DFT results

| compound | space group | theory | total magnetic moment per atom [μ_B/atom] |
|---|---|---|---|
| Ca1 H1 Si1 Zn1 | P4/nmm | r²SCAN | 0.00 |
| CsNaSn2Sb2 | P3m1 | r²SCAN+rVV10 | 0.00 |
| Ga | Fm-3m | r²SCAN | 0.00 |
| Hg7 Na1 | P$\bar{6}$m2 | r²SCAN | 0.00 |
| Al1 P1 Te2 Zn2 | Cmc2$_1$ | r²SCAN | 0.00 |
| Ta2B | I4/mcm | r²SCAN | 0.00 |
| PtTl2 | I4/mcm | r²SCAN | 0.00 |
| Ru4 Sn1 Ta2 Zn1 | Fd$\bar{3}$m | HSE | 0.00 |
| NaTa3Ir3CuSn2Sb2 | R3m | r²SCAN | 0.00 |
| mercurous molybdate | P2/c | HSE | 0.00 |
| Ni3MnO6 | R3 | r²SCANh | 0.10 |
| Hf1 Te1 W1 | P4/nmm | r²SCAN+rVV10 | 0.00 |
| Be2 Mg1 S3 | Cc | HSE | 0.00 |
| Ge1 K1 Sb1 | R3m | r²SCAN+rVV10 | 0.00 |
| Al1 B8 Hf1 Ti2 | P6/mmm | r²SCAN | 0.00 |
| Ba3 N1 Nb5 O14 | Pc | r²SCANh | 0.00 |